Si₃₀C₁₀O₅₅H₃₀ model of organosilicate glass (SiCOH) with a methyl-to-silicon ratio of 1:3, one CO2 molecule, bottleneck of the migration path in one cell (ring of 11 Si, 11 O), centred 2.1 Å from the nearest unperturbed host atom, with a shortest contact of 2.34 Å between O and H; rev-vdW-DF2 on r2SCAN+rVV10 geometries (remark: not checked against measurements; the glass is a bond-switching model); activation energy of permeability (peak of the lowest-barrier path across the glass, gas-phase reference) 0.41 eV; activation energy for diffusion, from the most stable site to the top of the easiest path through the glass 0.82 eV
amorphous hydrogenated silicon nitride (SiN:H) with 20 atomic percent hydrogen (simulation cell Si₄₄N₆₂H₂₆), one H2 molecule, one cell, at the bottleneck, ring composition Si6N6, d(center–nearest atom, pristine glass) = 1.72 Å, contact d_min = 1.76 Å (H···H); r2SCAN on r2SCAN+rVV10 geometries (remark: not checked against measurements; the glass is a bond-switching model); activation energy of permeability (peak of the lowest-barrier path across the glass, gas-phase reference) 1.59 eV; activation energy for diffusion, from the most stable site to the top of the easiest path through the glass 1.53 eV
Si₃₂P₄O₇₄ supercell representing PSG with Si/P = 8, one CO molecule, bottleneck of one cell, ring = 8 Si + 8 O, d(bottleneck center–nearest atom) = 1.76 Å in the unperturbed host, guest–host d_min = 2.41 Å for C···O; r2SCAN on r2SCAN+rVV10 geometries (remark: not checked against measurements; the glass is a bond-switching model); activation energy of permeability (peak of the lowest-barrier path across the glass, gas-phase reference) 1.34 eV; activation energy for diffusion, from the most stable site to the top of the easiest path through the glass 1.40 eV
porous organosilicate glass (SiCOH) with two methyl groups to three Si (modelled as Si27C18O45H54), one triplet O2 molecule, at one cell's bottleneck, centred 2.66 Å from the nearest atom of the undisturbed glass, closest contact O to H 2.69 Å; r2SCAN+rVV10 (remark: not checked against measurements; the glass is a bond-switching model; the search can miss sites where the gas takes an electron or reacts; the top is approximate, as no saddle converged); activation energy of permeability (peak of the lowest-barrier path across the glass, gas-phase reference) -0.11 eV; activation energy for diffusion, from the most stable site to the top of the easiest path through the glass 0.13 eV; ZPE correction to the activation energy of permeation 0.01 eV
low-density a-SiO₂, one CH4 molecule; r2SCAN on r2SCAN+rVV10 geometries (remark: not checked against measurements; the glass is a bond-switching model); gas permeation barrier, taken as the maximum insertion energy along the easiest path through the glass with respect to the free gas (median of 5 supercells) 0.33 eV; median migration energy Em of 5 model cells (deepest site to the peak of the lowest-barrier path across the glass) 0.46 eV
amorphous-phase Si₄O₅N₂, one Kr atom, at the bottleneck of one simulation cell, within a ring of 8 Si, 3 N and 5 O, centered 1.86 Å from the nearest atom of the unperturbed glass, shortest contact Kr···O 2.57 Å; rev-vdW-DF2 on r2SCAN+rVV10 geometries (remark: not checked against measurements; a learned potential made the glass); activation energy of permeability (peak of the lowest-barrier path across the glass, gas-phase reference) 1.90 eV; activation energy for diffusion, from the most stable site to the top of the easiest path through the glass 1.79 eV
hydrogenated a-SiCN containing 21 atom % H (Si₄₆N₃₂C₂₆H₂₈ supercell), one Kr atom, migration bottleneck in a single cell, within a ring of 8 Si, 4 C and 4 N, nearest atom of the unperturbed glass 1.57 Å from the center, Kr–H the shortest contact at 2.20 Å; rev-vdW-DF2 on r2SCAN+rVV10 geometries (remark: not checked against measurements; the glass is a bond-switching model); activation energy of permeability (peak of the lowest-barrier path across the glass, gas-phase reference) 2.75 eV; activation energy for diffusion, from the most stable site to the top of the easiest path through the glass 3.07 eV
FSG (SiOF) with 7 at.% F (modeled as Si₃₆F₈O₆₈), one Kr atom, bottleneck of one cell, ring = 11 Si + 11 O, d(bottleneck center–nearest atom) = 2.11 Å in the unperturbed host, guest–host d_min = 2.88 Å for Kr···O; PBE0-D3(BJ) on r2SCAN+rVV10 geometries (remark: not checked against measurements; the glass is a bond-switching model); activation energy of permeability (peak of the lowest-barrier path across the glass, gas-phase reference) 1.02 eV; activation energy for diffusion, from the most stable site to the top of the easiest path through the glass 1.26 eV
amorphous-phase Zr₂Al₂O₇, one He atom, at the bottleneck of one simulation cell, within a ring of 3 Al, 1 Zr and 4 O, centered 1.66 Å from the nearest atom of the unperturbed glass, shortest contact He···O 1.97 Å; r2SCAN on r2SCAN+rVV10 geometries (remark: not checked against measurements; a learned potential made the glass); activation energy of permeability (peak of the lowest-barrier path across the glass, gas-phase reference) 2.01 eV; activation energy for diffusion, from the most stable site to the top of the easiest path through the glass 1.79 eV
hydrogenated a-C containing 36 atom % H (C₉₆H₅₄ supercell), one CH4 molecule, site: one cell's bottleneck, ring: 28 C, center to nearest atom of undisturbed glass: 1.35 Å, shortest contact: H–H 1.75 Å; r2SCAN+rVV10 (remark: not checked against measurements; the glass is a bond-switching model); activation energy of permeability (peak of the lowest-barrier path across the glass, gas-phase reference) 2.41 eV; activation energy for diffusion, from the most stable site to the top of the easiest path through the glass 2.05 eV; ZPE correction to the activation energy of permeation 0.16 eV
SiOCN (amorphous, 11 at% H, model formula Si₄₀O₄₀N₁₈C₁₀H₁₄), one Ar atom, one cell's bottleneck, 11 Si/2 C/2 N/7 O ring, center 2.28 Å from nearest pristine-glass atom, min. contact 2.42 Å (Ar–H); r2SCAN on r2SCAN+rVV10 geometries (remark: not checked against measurements; the glass is a bond-switching model); activation energy of permeability (peak of the lowest-barrier path across the glass, gas-phase reference) 0.48 eV; activation energy for diffusion, from the most stable site to the top of the easiest path through the glass 0.57 eV
non-crystalline silicon oxycarbide containing 9 atom % C but no H (simulation cell Si₄₂C₁₀O₆₄), one Xe atom, bottleneck of one cell, ring = 9 Si + 9 O, d(bottleneck center–nearest atom) = 2.46 Å in the unperturbed host, guest–host d_min = 2.73 Å for Xe···O; PBE0-D3(BJ) on r2SCAN+rVV10 geometries (remark: not checked against measurements; the glass is a bond-switching model); activation energy of permeability (peak of the lowest-barrier path across the glass, gas-phase reference) 1.36 eV; activation energy for diffusion, from the most stable site to the top of the easiest path through the glass 1.79 eV
hydrogenated amorphous SiC with 42 atomic percent hydrogen (simulated as Si₄₀C₄₄H₆₀), one Kr atom; PBE0-D3(BJ) on r2SCAN+rVV10 geometries (remark: not checked against measurements; the glass is a bond-switching model); gas permeation barrier, taken as the maximum insertion energy along the easiest path through the glass with respect to the free gas (median of 5 supercells) 2.60 eV; median migration energy Em of 5 model cells (deepest site to the peak of the lowest-barrier path across the glass) 2.27 eV
amorphous SiO2 with one OH group to six Si (modelled as Si36O75H6), one CO molecule, at one cell's bottleneck, in a ring of 6 Si and 6 O atoms, centred 1.93 Å from the nearest atom of the undisturbed glass, closest contact C to O 2.47 Å; PBE0-D3(BJ) on r2SCAN+rVV10 geometries (remark: not checked against measurements; the glass is a bond-switching model); activation energy of permeability (peak of the lowest-barrier path across the glass, gas-phase reference) 1.46 eV; activation energy for diffusion, from the most stable site to the top of the easiest path through the glass 1.79 eV
CH₂-bridged OSG (SiCOH) with CH₂ at 25% of the bridging sites (modeled as Si₃₂C₁₆O₄₈H₃₂), one CO molecule, at the bottleneck of a single glass model, ring made of 7 Si, 1 C and 6 O, centered 2.02 Å from the nearest atom of the undeformed glass, closest gas–glass pair O–H at 2.13 Å; PBE0-D3(BJ) on r2SCAN+rVV10 geometries (remark: not checked against measurements; the glass is a bond-switching model); activation energy of permeability (peak of the lowest-barrier path across the glass, gas-phase reference) 1.03 eV; activation energy for diffusion, from the most stable site to the top of the easiest path through the glass 1.35 eV
hydrogenated a-SiCN containing 39 atom % H (Si₃₆N₂₂C₂₈H₅₄ supercell), one Xe atom, migration bottleneck in a single cell, within a ring of 13 Si, 10 C and 3 N, nearest atom of the unperturbed glass 1.63 Å from the center, Xe–H the shortest contact at 2.60 Å; r2SCAN+rVV10 (remark: not checked against measurements; the glass is a bond-switching model); activation energy of permeability (peak of the lowest-barrier path across the glass, gas-phase reference) 1.46 eV; activation energy for diffusion, from the most stable site to the top of the easiest path through the glass 1.69 eV; ZPE correction to the activation energy of permeation 0.01 eV